When Zr4Ta2Si3C2 in C2, monoclinic is calculated with BEEF-vdW, the enthalpy of formation is -0.36 eV per atom.
We ran r²SCAN-L on a free-standing 2D crystal of Pt2S3Se in Cm, monoclinic (1 layer) (remark: doubtful) and found that its electron affinity (EA) is 4.66 eV.
When the (11-20) surface of TlPtAsO6 in P312 (10.2 Å film) is calculated with SevenNet-l3i5 (machine-learned potential), the specific surface energy is 0.99 J/m².
We ran DFT (r2SCAN) on a neutral O vacancy (next to 2 Cr) in Ba3ZrCr2O9 in P-3m1 (30-atom cell) and found that its average outward relaxation of the first-neighbor shell around the defect is 0.233 Å and its maximum atomic displacement in the host lattice is 0.233 Å.
We ran hybrid DFT (HSE06) on neutral V_Ru in SrRuFeGe2 in I-4m2, tetragonal (25-atom cell, from the pure elements) (remark: doubtful: it includes the strain energy of another functional's geometry) and found that its defect formation enthalpy ΔHf is 1.65 eV.
We ran DFT (r2SCAN) on the (110) surface of WCo2Al in P4/mmm (9.6 Å film) and found that its average nearest-neighbor distance is 2.449 Å, its film thickness measured between the outermost atomic centers is 8.070 Å and its shortest interatomic contact is 2.383 Å.
When neutral Xe_i in PdZn2F6 in P-31m, trigonal (27-atom cell) is calculated with SG4 (remark: doubtful: a missing or small moment may come from starting with too little spin, or none), the electronic density of states near the Fermi level (within about 0.4 eV) is 0.242 states/eV per atom.
We ran rev-vdW-DF2 on Ta4Te7S in Pm, monoclinic and found that its volume is 25.8 Å3/atom.
We ran DFT (r2SCAN) on the (11-20) surface of Al2NP in R3m (6.9 Å film) and found that its specific surface energy is 0.57 J/m².
We ran DFT (PBEsol) on Ti2Pd2InBi in I-42d, tetragonal and found that its C13 is 97.31 GPa, its C33 is 165.0 GPa, its C44 is 49.57 GPa, its Poisson's ratio (Voigt–Reuss–Hill average) is 0.341, its polycrystalline longitudinal sound velocity is 4.497 km s⁻¹ and its polycrystalline transverse sound velocity is 2.208 km s⁻¹.
We ran r²SCAN+D3(BJ)-ATM on a (110)-oriented surface of Nb2Te3 in P2_1/m, monoclinic (9.5 Å film) and found that its electron affinity (EA) is 3.64 eV.
When neutral Pd_Sb (5-fold site) in La2Pd4BiSb3 in P-4m2, tetragonal (30-atom cell) is calculated with r²SCAN+D3(BJ)-ATM, the electronic density of states near the Fermi level (within about 0.4 eV) is 0.455 states/eV per atom.